DFT results

1. hydroxylated α-cristobalite SiO2(101) (single silanols, 4.9 OH/nm²), reaction O-B(OEt)2* + H2O → O-B(OH)(OEt)* + EtOH (co-reactant's ligand exchange; following O-H* + B(OEt)3 → O-B(OEt)2* + EtOH; the grafted B is bonded to one O of the surface), 1.63 nm² surface cell: HSE06-D3(BJ)//r2SCAN+rVV10 with a ωB97M-V cluster correction (remark: not checked against measurements) E_ads before reaction (negative = bound) -0.72 eV, final-state energy with the by-product desorbed, referenced to the isolated reactants 0.33 eV, reaction energy from isolated reactants to adsorbed products (before desorption) -0.54 eV, desorption energy of the gas-phase product 0.86 eV